Calculated properties

## clean (010) face of orthorhombic NiSi (Pnma, shortest axis b), C atom (in CH3; bonded to 3 H, and to Si of the surface) of reacted AlMe2(OiPr) (split into C4H10AlO (on Ni and Si) and CH3 (on Si)), coverage 0.44 per nm²
r2SCAN on r2SCAN+rVV10 geometries results
remark: the thin slab distorts; the surface is metastable, as it has a lower form; other products may be lower
Bader charge of C (ground state): -0.68 e
Bader charge of C (with the core hole, counting its charge): -1.40 e
adsorbate's gain of Bader electrons with the core hole (which overstates the charge transfer): 0.42

## gas-phase reaction BiCl2(NMe2) → BiCl2 + NMe2
a collision-limit estimate on r2SCAN-D4//PBE0-D3(BJ) results
remark: not checked against measurements
log10 of an upper bound on the high-pressure rate constant in s⁻¹ (200 °C): 0.5
log10 of an upper bound on the high-pressure rate constant in s⁻¹ (300 °C): 3.7
log10 of an upper bound on the high-pressure rate constant in s⁻¹ (400 °C): 6.0

## a 4-atom Co cluster on monolayer 1T-PtSe2, lowest form found, unreacted with the surface
rev-vdW-DF2 results
remark: the same calculation in r2SCAN+rVV10 missed its lab check; rests on an intact structure that is metastable against reacting with the surface; a cluster reacted with the surface in this method; the heaped form may be barely stable, or a saddle; the flat form isn't level
binding energy per atom against isolated adatoms (positive if bound): 0.65 eV
energy per atom relative to the bulk metal: 2.02 eV
binding energy per atom against free atoms (positive if bound): 3.15 eV
energy to split into adsorbed clusters of 2 and 2 atoms: 1.96 eV

## amorphous carbon-doped silicon oxide (SiCOH) with a methyl/Si molar ratio of two thirds (represented by Si₂₇C₁₈O₄₅H₅₄), one triplet O2 molecule, at one cell's bottleneck, centred 1.84 Å from the nearest atom of the undisturbed glass, closest contact O to H 2.23 Å
r2SCAN on r2SCAN+rVV10 geometries results
remark: not checked against measurements; the glass is a bond-switching model; the search can miss sites where the gas takes an electron or reacts
barrier to permeation (highest point of the easiest path through the glass, relative to the free gas): 0.51 eV
barrier to diffusion (highest point of the easiest path through the glass, relative to the lowest site): 0.55 eV

## CH₃C(CH)CH₃* dissociation to CH₃C(C)CH₃* + H* on the (110) face of the γ phase of TiAl, Al-terminated
harmonic transition-state theory on optB88-vdW//rev-vdW-DF2 results
remark: the same calculation in rev-vdW-DF2 missed its lab check on barriers
log10 of the forward rate constant in s⁻¹ (200 °C): 10.7
log10 of the forward rate constant in s⁻¹ (300 °C): 11.2
log10 of the forward rate constant in s⁻¹ (400 °C): 11.6
log10 of the backward rate constant in s⁻¹ (300 °C, per site at unit coverages): 5.5

## gaseous Ag(hfac)(NMe3), hfac: hexafluoroacetylacetonato
PBE0-D3(BJ) results
dipole moment: 8.33 D
HOMO energy: -6.70 eV
calculated HOMO-LUMO gap: 4.94 eV
zero-point energy: 497.4 kJ/mol
standard entropy at 298 K: 620 J/(mol K)
harmonic wavenumber of the strongest infrared band: 1725 cm-1

## Mo (single atom) / free-standing pristine 1L GaS
HSE06+rVV10 on r2SCAN+rVV10 geometries results
remark: the same calculation in r2SCAN+rVV10 missed its lab check; the top is a crossing of two electronic states; the highest hop lies on one face, not in the crossing
energy relative to the free atom (at the transition state for passing through): -0.26 eV

## gas-phase reaction Ru(C2H5)Cp(CO) + Si(OH)(CH3)(OSiH3)2 → RuH(OSi(CH3)(OSiH3)2)(C2H5)Cp(CO), second reactant: a molecular model of a silanol beside a methyl; surface modeled: a low-k organosilicate
PBE0-D3(BJ)//ωB97X-D3(BJ) results
remark: not checked against measurements; a species has a lower, rearranged form
reaction enthalpy at 298 K: 26.1 kJ/mol

## reaction Ru(Me-amd)* → Ru* + Me-amd* on Ru/Si-terminated CsCl-type RuSi(110), Me-amd: N,N'-dimethylacetamidinate
harmonic transition-state theory on r2SCAN+rVV10//rev-vdW-DF2 results
remark: the same calculation in rev-vdW-DF2 missed its lab check on barriers
log10 of the forward rate constant in s⁻¹ (200 °C): 4.2
log10 of the forward rate constant in s⁻¹ (300 °C): 5.4
log10 of the forward rate constant in s⁻¹ (400 °C): 6.2
log10 of the backward rate constant in s⁻¹ (300 °C, per site at unit coverages): 7.8

## HfO₂ (Pca2₁, No. 29), substitutional Au impurity at the Hf site (Au_Hf)
r2SCAN results
distance from the Au atom to its nearest neighbour, O (charge 0): 2.02 Å
displacement of the Au atom from the lattice site (charge 0): 0.26 Å
distance from the Au atom to its nearest neighbour, O (charge -1): 2.00 Å
displacement of the Au atom from the lattice site (charge -1): 0.25 Å
distance from the Au atom to its nearest neighbour, O (charge -2): 2.08 Å
displacement of the Au atom from the lattice site (charge -2): 0.26 Å

## ZnGaInO₄ (P2/m, No. 10), substitutional Rh impurity at the Ga site (Rh_Ga), with its cations ordered, in its lowest form at each charge
HSE06 results
remark: not checked against measurements
relaxation volume (charge 0): 4.5 Å³

## dissociation of aqueous [NbOCl₂(OH)(H₂O)₂] into H⁺ and [NbOCl₂(OH)₂(H₂O)]⁻
ωB97M-V/C-PCM//B3LYP-D4 with no outer waters and a literature proton hydration energy results
remark: the same calculation in ωB97M-V/SMD missed its lab check
pKa at 25 °C: -1.5